Calculated properties

We ran optB88-vdW on ZnMg2O3 in P-3m1 and found that its electron band mass is 0.30 mₑ.
We ran r²SCAN on GaInY2O6 in P-6m2 (shear strain of +3.6% between the [11-20] and [0001] directions) and found that its calculated band gap Eg is 2.64 eV.